{"compound": "atomic S adsorbed on a-HfO2 with 6.7 OH nm⁻²", "system": "coverage 0.84 per nm²", "method": "r²SCAN+rVV10", "remark": "not checked against measurements; one small patch, and a learned potential made the glass; a bond of the surface opens", "energy of adsorption, negative when adsorption is favorable [eV]": -2.21}
{"compound": "AlCl3 adsorbed on α-quartz SiO2(0001) with 9.7 F per nm²", "system": "coverage 0.70 per nm², intact", "method": "rev-vdW-DF2//r²SCAN+rVV10", "remark": "not checked against measurements; counts from the monomer, though the vapour can be largely dimers", "energy of adsorption, negative when adsorption is favorable [eV]": -0.51}
{"compound": "Zr(NMe2)4 adsorbed on Si(100)-(2×1), with one Cl on each dimer atom", "system": "coverage 0.85 per nm², intact", "method": "HSE06-D3//r²SCAN+rVV10", "remark": "not checked against measurements; the gap nearly closes, so it's sensitive to the cell and method; at best metastable, as a reacted form is lower in r2SCAN+rVV10", "energy of adsorption, negative when adsorption is favorable [eV]": -0.67}
{"compound": "NF3 on clean α-Al2O3(0001)", "system": "coverage 0.73 per nm², intact", "method": "r²SCAN+rVV10", "remark": "not checked against measurements; at best metastable, as a reacted form is lower in r2SCAN+rVV10", "energy of adsorption, negative when adsorption is favorable [eV]": -0.60}